Computed values

Calculations on FeNi4 (C2/m) with PET-OMat-S (machine-learned potential) yield a bulk modulus of 162 GPa.

With DFT (r2SCAN), we obtain for K2H6SnO6 (R-3) a lattice constant a of 6.560 Å. Experiment gives it a = 6.53, c = 12.78 Å (J1_2 type).

Calculations on the (100) surface of MgIrZn2 (I-4m2) (3.8 Å film) with DFT (PBEsol) (remark: doubtful) yield a density of states within about 0.2 eV of the Fermi level of 0.448 states/eV per atom.

With DFT (PBEsol), we obtain for Te incorporated on the Cu sublattice in stannite copper cadmium tin sulphide (I-42m) (1/8 substitution) (remark: doubtful) a substitution energy of 2.3 eV.

Calculations on the (001) surface of CeScSb (I4/mmm) (8.1 Å film) with DFT (PBEsol) yield a work function of 2.4 eV.

Calculations on a free-standing 2D crystal of ordered GaSe0.5S0.5 (P-3m1) (2-layer slab) with rev-vdW-DF2 yield an ionization potential of 6.0 eV.

With DFT (PBEsol), we obtain for Ti3Fe2Pd (P4/mmm) a density of states within about 0.2 eV of the Fermi level of 0.663 states/eV per atom, a shear modulus (Hill average) of 74.29 GPa, a Young's modulus (Hill average) of 197.5 GPa, an elastic constant C11 of 353.8 GPa, an elastic constant C12 of 82.31 GPa and an elastic constant C13 of 142.1 GPa.

Calculations on Li4SnO4 (Cmcm) with r²SCAN+D3(BJ) yield an electron effective mass of 0.53 m_e.

With r²SCAN+rVV10, we obtain for TiMoB4 (P6/mmm) a density of states within about 0.4 eV of the Fermi level of 0.335 states/eV per atom.

Calculations on Cr incorporated on the Cu sublattice in Cu2NiZnTe4 (I-42m) (1/8 substitution) with DFT (PBEsol) (remark: doubtful) yield a net spin moment of the cell of 2.748 μB.

With DFT (r2SCAN), we obtain for Nb incorporated on the Ti sublattice in TiVFeCo (F-43m) (1/8 substitution) (remark: doubtful) a lattice constant a of 5.879 Å, a mean distance from the doped site to its 8 nearest neighbours of 2.593 Å and a change in volume per atom of 0.610 %.

With DFT (PBEsol), we obtain for Ga incorporated on the Li sublattice in ferroelectric lithium metatantalate (R3c) (1/8 substitution) (remark: doubtful: the moment doesn't fit the electron count, so bands are partly filled on this k-mesh) a net spin moment of the cell of 0.684 μB and a largest spin moment on one atom of 0.051 μB.